DFT results

| compound | symmetry | theory | result |
|---|---|---|---|
| Sr2PdAl6 | P-3m1 | r²SCAN | Sr 4d projected DOS at the Fermi level (states/eV per Sr atom) 0.48; Pd 4d projected DOS at the Fermi level (states/eV per Pd atom) 0.28; Al 3p projected DOS at the Fermi level (states/eV per Al atom) 0.31 |
| Tl3HgSe2 | C2/m | r2SCAN+rVV10 | Tl 6s projected DOS at the Fermi level (states/eV per Tl atom) 0.096; Tl 6p projected DOS at the Fermi level (states/eV per Tl atom) 0.13; Hg 5d projected DOS at the Fermi level (states/eV per Hg atom) 0.009; Se 4p projected DOS at the Fermi level (states/eV per Se atom) 0.32 |
| Cu5Sn2Te7 | C2 | r2SCAN+rVV10 | Cu 3d projected DOS at the Fermi level (states/eV per Cu atom) 0.23; Sn 5s projected DOS at the Fermi level (states/eV per Sn atom) 0.013; Sn 5p projected DOS at the Fermi level (states/eV per Sn atom) 0.052; Te 5s projected DOS at the Fermi level (states/eV per Te atom) 0.007; Te 5p projected DOS at the Fermi level (states/eV per Te atom) 0.35 |
| La2Mn3RhP4 | P-4m2 | r²SCAN | La 5d projected DOS at the Fermi level (states/eV per La atom) 0.58; La 4f projected DOS at the Fermi level (states/eV per La atom) 0.10; Mn 3d projected DOS at the Fermi level (states/eV per Mn atom) 0.43; Rh 4d projected DOS at the Fermi level (states/eV per Rh atom) 0.84; P 3p projected DOS at the Fermi level (states/eV per P atom) 0.24 |